Calculations on the gas-phase reaction e + BaH → Ba⁺ + H + 2e with CCSD(T)//ωB97X-D3(BJ) (remark: not checked against measurements) yield a 0 K thermochemical threshold energy of 7.15 eV.